DFT results

hybrid DFT (HSE06) predicts that In2GaPAs2 (space group Imm2) has a theoretical band gap of 0.79 eV.
hybrid DFT (HSE06) gives Cd4Hg2STe5 (space group P3m1) ((0001)-plane biaxial strain: -1%) a theoretical band gap of 0.36 eV.
DFT (PBEsol) predicts that Mo2Si3C5 (space group R3m) ((0001)-plane biaxial strain: -1%) has a theoretical band gap of 0.00 eV.
AM05 gives rock-salt CaO (space group Fm-3m) (-2% biaxial strain in the (111) plane) a theoretical band gap of 3.53 eV. Experiment gives unstrained CaO (NaCl type, Fm-3m) a band gap of 7.0 eV (approximate value).
r²SCAN0 gives In6NP4As (space group R3) ((0001)-plane biaxial strain: +1%) a theoretical band gap of 1.31 eV.
revTPSS gives Al3As2Sb (space group Imm2) a theoretical band gap of 1.06 eV.
HSE03 predicts that W2MoGeC4 (space group P3m1) ((11-20)-plane biaxial strain: +0.5%) has a theoretical band gap of 0.00 eV.
GLLB-SC gives half-Heusler TaRuSb (uniaxial strain ∥ [001]: +1.2%) a theoretical band gap of 1.23 eV.
LDA+U predicts that SrTiP2O8 (space group C2/m) has a theoretical band gap of 2.89 eV. When SrTiP2O8 (phase not stated) is measured, the optical gap is 3.6 eV (UV absorption edge, UV-Vis absorption).
DFT (LDA) predicts that CaCdSi (space group P4/nmm) has a theoretical band gap of 0.00 eV.
hybrid DFT (HSE06) gives ScZrGa (space group I4mm) (on the lattice of ScZrAl) a theoretical band gap of 0.00 eV.
hybrid DFT (HSE06) gives Cs2NaTa3O9 (space group P-3m1) a theoretical band gap of 3.34 eV.
DD-r²SCANH predicts that MgBe4SSe4 (space group I-4m2) has a theoretical band gap of 4.11 eV.
M06-SX predicts that Al3NAs2 (space group I-4m2) (uniaxial strain ∥ [110]: -1.5%) has a theoretical band gap of 1.05 eV.
DD-r²SCANH gives Hg2Zn4S3Se3 (space group P3m1) (uniaxial strain ∥ [0001]: +1%) a theoretical band gap of 1.70 eV.
DFT (PBEsol) predicts that Rh2CuInB (space group P4/mmm) has a theoretical band gap of 0.00 eV.